Calculated properties

r2SCAN+rVV10 predicts that the etch step (*Si)2GeF2 + HF(g) + H2O(g) → (*Si)GeF3 + *SiH + H2O(g) (HF breaking the Ge-Si back bond, with H2O as the proton's relay; once the site has reacted with 1 HF) on Si0.5Ge0.5(100)-(2×1) surface, each dimer atom capped by one H (initial bond lengths at one Ge site: Ge–F 1.74 and 1.76 Å, Ge–Si 2.39 and 2.39 Å, cell area 1.22 nm²) (remark: one random arrangement of the alloy) has a lower bound on the imaginary frequency of the first-order saddle point of 917 1/cm.
HSE06 gives MgNi3B2 (space group P6422) (r2SCAN-relaxed structure) a ballistic conductance per unit area across the (0001) plane of 0.212 ×10¹⁵ S/m², a ballistic conductance per unit area across the (10-10) plane of 0.124 ×10¹⁵ S/m², a ballistic conductance per unit area across the (11-20) plane of 0.127 ×10¹⁵ S/m² and a ballistic conductance per unit area across the (10-11) plane of 0.148 ×10¹⁵ S/m².